Simulation summary

Compound & Symmetry & Case & Method & Remark & Result \\
\hline
AlN(0001) surface with 3/4 of the topmost Al atoms terminated by NH$_{2}$ and the remaining 1/4 by NH$_{3}$ & - & surface N atom (bonded to 2 H, N and Al; donating an H bond to N; 0.2 Å below the adsorbate-free surface's top heavy atom; one of 2 alike) beside reacted ClF3 (split into ClF2 (with no bond to the surface) and F (on H)), coverage 1.00 per nm² & HSE06 ΔSCF on r2SCAN+rVV10 geometries & its lab check passed, but had no case like this; the slab has an unscreened polarization field; the slab's own field lowers the top's lines by roughly 0.55 eV against the substrate's; other products may be lower & core-level N 1s binding energy (from the vacuum level of the adsorbate-free surface, calibrated to one measured line) 403.60 eV; core-level N 1s binding-energy shift (relative to the substrate's own line) 2.84 eV \\
monoclinic ZrO2 & P21/c & Sr on Zr's site, net spin 0 μB at charge 0 and 1 μB at charge -1, in a metastable form at charge -1 & hybrid DFT (HSE06) & one charge is never the lowest (negative U); one vibration describes it poorly; such values missed their lab check & effective phonon energy (charge 0, along the 0/-1 configuration coordinate) 74 meV; Huang Rhys factor (charge -1, from the geometry of charge 0) 89; effective phonon energy (charge -1, along the 0/-1 configuration coordinate) 40 meV \\